{"formula": "zincblende GaP", "case": "substitutional Na on the Ga site, charge state -2", "xc": "HSE06", "remark": "its small supercell probably lowers the symmetry", "sodium–phosphorus distance for the 4 closest phosphorus neighbors [Å]": 2.54, "longitudinal force constant ΦL(Na–P) for the 4 P atoms nearest to Na [eV/Å²]": 4.7}